When the gas-phase ligand exchange WCl6 + SiH2Cl2 → WHCl5 + SiHCl3 is calculated with transition-state theory with Eckart tunneling on ωB97M-V//ωB97X-D3(BJ) (remark: not checked against measurements), the high-pressure-limit log₁₀(reaction efficiency per collision) at 100 °C is -17.4, the high-pressure-limit log₁₀(reaction efficiency per collision) at 200 °C is -14.8, the high-pressure-limit log₁₀(reaction efficiency per collision) at 300 °C is -13.2 and the high-pressure-limit log₁₀(reaction efficiency per collision) at 400 °C is -12.0.
When the gas-phase oxidative addition Ru(chd)(CO)2 + H2 → RuH2(chd)(CO)2 (chd: 1,3-cyclohexadiene) is calculated with transition-state theory with Eckart tunneling on ωB97M-V//ωB97X-D3(BJ) (remark: this method missed its lab check on rates; in ωB97M-V at 300 °C it's limited by collisions, so only an upper bound; a lower saddle may exist; overstated, as the saddle lies below the reactants; may be far slower at low pressure), the high-pressure-limit log₁₀(reaction efficiency per collision) at 100 °C is 0.0, the high-pressure-limit log₁₀(reaction efficiency per collision) at 200 °C is 0.0, the high-pressure-limit log₁₀(reaction efficiency per collision) at 300 °C is -0.1 and the high-pressure-limit log₁₀(reaction efficiency per collision) at 400 °C is -0.4.
When the reaction ethanedithiol → C2H5S2* + H* (ethanedithiol = 1,2-ethanedithiol) on bare (110) face of tungsten (1.13 nm² cell, gas at 10 Pa) is calculated with transition-state theory on optB88-vdW//r²SCAN+rVV10 (remark: r2SCAN+rVV10 missed its lab check on sticking probabilities; an upper limit; no saddle was found), the decadic logarithm of the reaction probability per incident molecule at 250 °C is 0.0.
We ran transition-state theory on r²SCAN+rVV10 on the reaction SiH3(NiPr2) → SiH2(NiPr2)* + H* (SiH3(NiPr2) = (diisopropylamino)silane) at a full inhibitor layer of (dimethylamino)trimethylsilane (bound by SiMe3(NMe2) → SiC5H14N* + ½ H2; 2.0 per nm²) on bare Mo(110) (1.54 nm² cell, gas at 10 Pa) (remark: not checked against measurements; an upper limit; the inhibitors move aside, over an unknown barrier; with estimated vibrations) and found that its decadic logarithm of the reaction probability per incident molecule at 250 °C is 0.0.
When the reaction RuO4 → RuO3* + O* at a full inhibitor layer of methanethiol (bound by MeSH → CH3S* + ½ H2; 6.3 per nm²), less one molecule per cell, on bare (0001) face of ruthenium (1.57 nm² cell, gas at 10 Pa) is calculated with transition-state theory on optB88-vdW//r²SCAN+rVV10 (remark: not checked against measurements; from a constrained structure, not a true saddle; the inhibitors move aside, over an unknown barrier; with estimated vibrations), the decadic logarithm of the reaction probability per incident molecule at 250 °C is 0.0.
When the gas-phase reaction HfCl4 + cyclo[CH2SiH2CH2SiH2] → Hf(CH2SiH2CH2SiH2Cl)Cl3 (second reactant: a molecular model of a carbosilane ring of two Si; surface modeled: a low-k organosilicate) is calculated with transition-state theory with Eckart tunneling on ωB97M-V//ωB97X-D3(BJ) (remark: not checked against measurements; another of the model's groups binds in the highest saddle, which may lie too low), the high-pressure-limit log₁₀(reaction efficiency per collision) at 100 °C is -19.2, the high-pressure-limit log₁₀(reaction efficiency per collision) at 200 °C is -16.3, the high-pressure-limit log₁₀(reaction efficiency per collision) at 300 °C is -14.4 and the high-pressure-limit log₁₀(reaction efficiency per collision) at 400 °C is -13.1.
We ran transition-state theory with Eckart tunneling on ωB97M-V//ωB97X-D3(BJ) on the gas-phase reaction RuO4 + Si(OH)(OSiH3)3 → RuO3(OSi(OSiH3)3)(OH) (second reactant: a molecular model of a lone silanol; surface modeled: silica) (remark: not checked against measurements) and found that its high-pressure-limit log₁₀(reaction efficiency per collision) at 100 °C is -21.8, its high-pressure-limit log₁₀(reaction efficiency per collision) at 200 °C is -18.5, its high-pressure-limit log₁₀(reaction efficiency per collision) at 300 °C is -16.3 and its high-pressure-limit log₁₀(reaction efficiency per collision) at 400 °C is -14.8.
When the reaction C2H5O* + H2O → EtOH + OH* at a full inhibitor layer of ethanol (bound by EtOH → C2H5O* + ½ H2; 6.7 per nm²) on bare TiN(100) (1.78 nm² cell, gas at 10 Pa) is calculated with transition-state theory on r²SCAN+rVV10 (remark: this method missed its lab check on layers' densities and losses; the reference surface relaxed to a lower form), the decadic logarithm of the reaction probability per incident molecule at 250 °C is -3.6.
When the reaction [C2H6N]* + HfCl4 → Cl* + [C2H6N]HfCl3* at a full inhibitor layer of (dimethylamino)trimethylsilane (bound by SiMe3(NMe2) → SiC3H9* + C2H6N*; 0.8 per nm²) on bare amorphous HfO$_2$ surface (1.19 nm² cell, gas at 10 Pa) is calculated with transition-state theory on ωB97M-V//r²SCAN+rVV10 (remark: not checked against measurements; a higher saddle may lie on the way; an upper limit; one patch of a glass that a learned potential made; with estimated vibrations), the decadic logarithm of the reaction probability per incident molecule at 250 °C is 0.0.
When the gas-phase reaction CH3C(O)OH + Si(OH)3(Si(OH)3) → SiH(OH)3 + Si(OH)3(OC(O)(CH3)) (second reactant: a molecular model of an oxygen vacancy, which is an Si-Si bond; surface modeled: silica) is calculated with transition-state theory with Eckart tunneling on ωB97M-V//ωB97X-D3(BJ) (remark: not checked against measurements), the high-pressure-limit log₁₀(reaction efficiency per collision) at 100 °C is -22.3, the high-pressure-limit log₁₀(reaction efficiency per collision) at 200 °C is -19.1, the high-pressure-limit log₁₀(reaction efficiency per collision) at 300 °C is -17.0 and the high-pressure-limit log₁₀(reaction efficiency per collision) at 400 °C is -15.6.
We ran transition-state theory with Eckart tunneling on ωB97M-V//ωB97X-D3(BJ) on the gas-phase protolysis MoO2Cl2 + (CH3)3CNH2 → MoO2((CH3)3CNH)Cl + HCl (remark: this method missed its lab check on rates) and found that its high-pressure-limit log₁₀(reaction efficiency per collision) at 100 °C is -11.3, its high-pressure-limit log₁₀(reaction efficiency per collision) at 200 °C is -10.3, its high-pressure-limit log₁₀(reaction efficiency per collision) at 300 °C is -9.6 and its high-pressure-limit log₁₀(reaction efficiency per collision) at 400 °C is -9.0.
We ran transition-state theory on ωB97M-V//r²SCAN+rVV10 on the reaction OH* + OctPO3H2 → C8H18O3P* + H2O (OctPO3H2 = octylphosphonic acid) on amorphous Al2O3 with 7.2 OH per nm² (2.22 nm² cell, gas at 10 Pa) (remark: r2SCAN+rVV10 missed its lab check on sticking probabilities; no saddle was found; one patch of a glass that a learned potential made; the path is probably at a poor site; the slab has a lower form; with estimated vibrations) and found that its decadic logarithm of the reaction probability per incident molecule at 250 °C is 0.0.
When the abstraction reaction BCl$_3$ + CH$_3$ → BCl$_2$ + CH$_3$Cl in the gas phase is calculated with transition-state theory with Eckart tunneling on ωB97M-V//ωB97X-D3(BJ), the high-pressure-limit log₁₀(reaction efficiency per collision) at 100 °C is -24.5, the high-pressure-limit log₁₀(reaction efficiency per collision) at 200 °C is -20.1, the high-pressure-limit log₁₀(reaction efficiency per collision) at 300 °C is -17.2 and the high-pressure-limit log₁₀(reaction efficiency per collision) at 400 °C is -15.2.
When the gas-phase addition MoOCl4 + BCl3 → Mo(BCl2O)Cl5 is calculated with transition-state theory with Eckart tunneling on ωB97M-V//ωB97X-D3(BJ) (remark: not checked against measurements; may be far slower at low pressure), the high-pressure-limit log₁₀(reaction efficiency per collision) at 100 °C is -14.1, the high-pressure-limit log₁₀(reaction efficiency per collision) at 200 °C is -12.4, the high-pressure-limit log₁₀(reaction efficiency per collision) at 300 °C is -11.3 and the high-pressure-limit log₁₀(reaction efficiency per collision) at 400 °C is -10.5.
When the reaction Mo(NtBu)2(NMe2)2 → Mo(NtBu)2(NMe2)* + NMe2* (Mo(NtBu)2(NMe2)2 = bis(tert-butylimido)bis(dimethylamido)molybdenum) on bare C54-TiSi2(001) (1.57 nm² cell, gas at 10 Pa) is calculated with transition-state theory on optB88-vdW//r²SCAN+rVV10 (remark: r2SCAN+rVV10 missed its lab check on sticking probabilities; an upper limit; no saddle was found; other bonds change too; the slab has a lower form), the decadic logarithm of the reaction probability per incident molecule at 250 °C is 0.0.
When VOCl$_3$ + H$_2$ → VH(OH)Cl$_3$ (addition, gas phase) is calculated with transition-state theory with Eckart tunneling on ωB97M-V//ωB97X-D3(BJ) (remark: not checked against measurements; may be far slower at low pressure), the high-pressure-limit log₁₀(reaction efficiency per collision) at 100 °C is -30.0, the high-pressure-limit log₁₀(reaction efficiency per collision) at 200 °C is -24.6, the high-pressure-limit log₁₀(reaction efficiency per collision) at 300 °C is -21.0 and the high-pressure-limit log₁₀(reaction efficiency per collision) at 400 °C is -18.4.